Calculated properties

We ran r2SCAN molecular dynamics on the recoil ejection of GeH2 from the surface of Si0.5Ge0.5(100)-(2×1), with one H on each dimer atom, then modified (added HCl: 3.3 per nm²) (kick along the outward normal to the group GeH2 as a whole, which has 2 Ge-Ge bonds to the surface and whose Ge lies 3.37 Å below the highest atom, 1.22 nm² cell at 0 K, one trajectory after a recoil of 5.147 eV) and found that its force pulling the GeH2 back (at 16.19 fs) is 2.91 eV/Å, its force pulling the GeH2 back (at 31.59 fs) is 3.27 eV/Å, its force pulling the GeH2 back (at 53.43 fs) is 2.64 eV/Å, its force pulling the GeH2 back (at 92.95 fs) is 0.90 eV/Å, its force pulling the GeH2 back (at 147.29 fs) is -0.17 eV/Å and its force pulling the GeH2 back (at 197.07 fs) is 0.10 eV/Å.